{"compound": "LaCu2", "space_group": "P6/mmm", "method": "MS2", "electronic density of states near the Fermi level (within about 0.2 eV) [states/eV per atom]": 0.595, "average electron speed at the Fermi level [10⁵ m/s]": 5.543}
{"compound": "Cd1 Hg1 Se2", "space_group": "#156", "method": "PET-OMAD-S (machine-learned potential)", "volume per atom [Å^3/atom]": 28.5}
{"compound": "ZrO2", "space_group": "P42/nmc", "system": "(100) surface, 5.4 Å film", "observed": "ZrO2 (tetragonal, P42/nmc): mean surface energy = 0.9 J/m² (powder, nanostructure, surface enthalpy, nanocrystalline, area from XRD crystallite size, oxide melt solution calorimetry)", "method": "DFT-r2SCAN", "remark": "doubtful: it includes the strain energy of another functional's geometry", "surface energy [J/m^2]": 1.88}
{"compound": "cuprostibite (Cu₂Sb)", "method": "revPBE", "electronic density of states near the Fermi level (within about 0.2 eV) [states/eV per atom]": 0.317}